Calculated properties

Q: What does DFT-PBEsol give for chromium phosphide [P6₃/mmc]?
A: The calculated energy gap is 0.00 eV.

Task: estimate the DFT (LDA) result for AgAl₃ [C2/m].
Answer: calculated energy gap 0.00 eV

Q: What does vdW-DF-C09 give for a two-dimensional crystal of Zr₃Se₂S₄ [P1̄] (1-layer-thick film)?
A: The calculated energy gap is 0.90 eV.

Task: estimate the PBE0@PBE result for a (0 1 0)-oriented InGa₂AlP₄ surface [Cm] (d_slab = 7.9 Å).
Answer: calculated energy gap 2.73 eV

Task: estimate the HSE06@PBE result for Cs₂NaLiH₄O₄ [Cm].
Answer: calculated energy gap 4.47 eV

Q: What does HSE06@PBE give for Mg₇CdZn₂S₆Se₄ [P1]?
A: The calculated energy gap is 3.09 eV.

Task: estimate the rVV10 result for a (112̄0)-oriented SnSi₃ surface [R3m] (H-terminated 6.1 Å slab).
Answer: calculated energy gap 1.49 eV

Task: estimate the DFT-PBE result for MnFe₂Co₂ [C2/m].
Answer: calculated energy gap 0.00 eV

Task: estimate the DFT (LDA) result for AgAuCd₂Sb₂ [P4̄m2].
Answer: calculated energy gap 0.00 eV

Task: estimate the HSE06@PBE result for a (0 1 0)-oriented monoclinic sodium hydroxide surface (d_slab = 5.1 Å).
Answer: calculated energy gap 4.08 eV

Q: What does r2SCAN+D3(BJ) give for Al₃InSe₄ [P1]?
A: The calculated energy gap is 1.67 eV.

Q: What does rVV10 give for the (010) surface of TiVSi4 [Amm2] (5.2 Å film)?
A: The calculated energy gap is 0.00 eV.

Task: estimate the HSE06@PBE result for Sn2GeSiO8 [P2/m].
Answer: calculated energy gap 2.94 eV

Task: estimate the DFT-HSE06 result for zinc rhodium oxide spinel (remark: doubtful: the step to a band edge, which was taken from another method's bands, may not hold here).
Answer: calculated energy gap 2.91 eV
As measured, it has a band gap of 2.1 eV (normal spinel, approximate; ligand-field gap).

Task: estimate the HSEsol result for Y₂In₂GaN₅ [C2/m].
Answer: calculated energy gap 2.31 eV

Task: estimate the HSEsol result for a (112̄0)-oriented CaGa₂P₂ surface [P6₃/mmc] (d_slab = 7.7 Å).
Answer: calculated energy gap 0.57 eV